According to r2SCAN, Gd$_{4}$O$_{4}$(BO$_{3}$)Cl [P2$_{1}$/c, no. 14] has a spacing between the uppermost valence band and the next one of like spin of 0.00 eV.
At the r2SCAN level, the Ta-W compound Ta$_{2}$W [P-3m1, no. 164] shows an imaginary part of the interband dielectric function at 0.5 eV of 53, an imaginary part of the interband dielectric function at 0.75 eV of 50, an imaginary part of the interband dielectric function at 1 eV of 28, an imaginary part of the interband dielectric function at 1.25 eV of 16, an imaginary part of the interband dielectric function at 1.5 eV of 14 and an imaginary part of the interband dielectric function at 2 eV of 18.